Calculated properties

OH-terminated α-cristobalite SiO2(101), 4.9 single SiOH/nm², reaction O-SiMe3* + Zr(NMe2)4 → O-Zr(NMe2)3* + SiMe3(NMe2) (inhibitor's displacement; following O-H* + SiMe3(NMe2) → O-SiMe3* + HNMe2; the grafted Si is bonded to one O of the surface), 1.63 nm² simulation cell | HSE06-D3(BJ)//r2SCAN+rVV10 (remark: not checked against measurements) | adsorption energy before reaction (negative if bound): -1.08 eV | reaction energy (from the separated reactants to the separated products, at the best site found): -0.83 eV
mono-F-terminated Si(110), one F per top-layer Si, etch step (*Si)SiF3 + Br(g) → *Si• + SiBrF3(g) (Br• breaking the last Si-Si back bond; once the site has reacted with 2 F2), in-plane supercell area: 1.25 nm2 | HSE06-D3(BJ)//r2SCAN+rVV10 (remark: not checked against measurements; without the halogen atom's spin-orbit coupling) | adsorption energy before reaction (negative if bound): -0.16 eV | reaction energy (from the separated reactants to the separated products): -2.73 eV | reaction energy (from the separated reactants to the adsorbed products, before desorption): -3.04 eV
clean TiN(100), reaction BCl3 → BCl2* + Cl* (dissociative adsorption), 1.16 nm² simulation cell | RPBE//r2SCAN+rVV10 (remark: not checked against measurements; its electronic state is in doubt) | adsorption energy before reaction (negative if bound): -0.89 eV
bare θ-TaN(0001), Ta-terminated, etch step HF(g) → F (on 3 Ta) + H (on 3 Ta) (HF breaking its H-F bond), in-plane supercell area: 0.89 nm2 | r2SCAN+rVV10 (remark: not checked against measurements; its electronic state is in doubt; the surface is metastable, as it has a lower form) | adsorption energy before reaction (negative if bound): -0.47 eV | reaction energy (from the separated reactants to the product): -3.80 eV
HfO2(-111) (monoclinic, fluorinated surface, 18.3 F/nm²), ligand transfer F* + Al(CH3)3 → CH3* + AlF(CH3)2, which hands CH3 to a top Hf atom (originally bonded to 5 F and 3 O; already with 2 CH3 in place of as many F), in-plane supercell area: 1.31 nm2 | r2SCAN+rVV10 (remark: not checked against measurements; the starting surface has a lower form; the surface is metastable, as it has a lower form) | adsorption energy before reaction (negative if bound): -0.84 eV
H-covered Ge(001)-2×1, reaction GeH3SiH3(g) + H* → SiH3* + GeH4(g) (exchange with a surface group; the molecule's Si atom gives one of its own H atoms to the leaving group, and takes the surface's) at a surface Ge atom, 2.56 nm² cell | RPBE//r2SCAN+rVV10 (remark: not checked against measurements) | adsorption energy before reaction (negative if bound): 0.36 eV | reaction energy (from the separated reactants to the separated products): -0.12 eV | reaction energy (from the separated reactants to the adsorbed products, before desorption): 0.10 eV | desorption energy of the gaseous product: -0.22 eV
Si0.5Ge0.5(100)-(2×1), with one Cl on each dimer atom, etch step (*Ge)2(*GeCl)SiCl + Cl2(g) → (*Ge)2SiCl2 + *GeCl2 (Cl2 breaking the Si-Ge dimer bond), at the Si that starts bonded to Cl at 2.04, Ge at 2.38, Ge at 2.39 and Ge at 2.46 Å, whose 2.46 Å bond breaks, 1.22 nm² cell | rev-vdW-DF2//r2SCAN+rVV10 (remark: not checked against measurements; one random arrangement of the alloy) | adsorption energy before reaction (negative if bound): -0.21 eV | reaction energy (from the separated reactants to the product): -1.60 eV
clean RuO2(110), etch step CH3F(g) → CH3 (on 1 Ru) + F (on 1 Ru) (CH3F breaking its C-F bond), in-plane supercell area: 1.18 nm2 | RPBE//r2SCAN+rVV10 (remark: not checked against measurements; its electronic state is in doubt; r2SCAN+rVV10's magnetism here may be an artefact) | adsorption energy before reaction (negative if bound): -0.11 eV | reaction energy (from the separated reactants to the product): -0.01 eV
pristine Re(0001) surface, reaction H2O → OH* + H* (dissociative adsorption), 1.05 nm² simulation cell | r2SCAN+rVV10 (remark: not checked against measurements) | adsorption energy before reaction (negative if bound): -0.71 eV | reaction energy (from the separated reactants to the product): -1.79 eV
otherwise clean InP(111)A-2x2, reaction H2(g) + CH3* → H* + CH4(g) (exchange with a surface group; the molecule's H atom bonds to the surface group's C atom, and the rest of the molecule stays on the surface) at a surface In atom, neighbouring P atom carrying H, lateral cell area 1.80 nm² | ωB97M-V//r2SCAN+rVV10 (remark: not checked against measurements) | adsorption energy before reaction (negative if bound): -0.09 eV | reaction energy (from the separated reactants to the separated products): -0.44 eV | reaction energy (from the separated reactants to the adsorbed products, before desorption): -0.64 eV | desorption energy of the gaseous product: 0.20 eV
H-terminated AlN(0001) apart from the reaction site, reaction GeH4(g) + NH2* → NH(GeH3)* + H2(g) (exchange with a surface group; the two bonds swap partners) at a surface Al atom, H coverage of 3/4 monolayer, adjacent Al-H group, surface supercell of 1.00 nm² | ωB97M-V//r2SCAN+rVV10 (remark: not checked against measurements; the surface rearranged as it relaxed) | adsorption energy before reaction (negative if bound): -0.88 eV | reaction energy (from the separated reactants to the separated products): 0.32 eV | reaction energy (from the separated reactants to the adsorbed products, before desorption): -0.07 eV | desorption energy of the gaseous product: 0.39 eV
otherwise H-covered diamond(110), reaction BH3(g) → BH2* + H* (dissociative adsorption) at two bonded surface atoms (bare C and bare C), 1.07 nm² cell | ωB97M-V//r2SCAN+rVV10 (remark: not checked against measurements) | adsorption energy before reaction (negative if bound): -1.48 eV | reaction energy (from the separated reactants to the product): -3.37 eV